Simulation summary

At the r²SCAN+rVV10 level, Ca2IrSi (No. 160) shows a 450 nm reflectance of 45 %, a 550 nm reflectance of 56 %, a 633 nm reflectance of 43 % and a 650 nm reflectance of 45 %.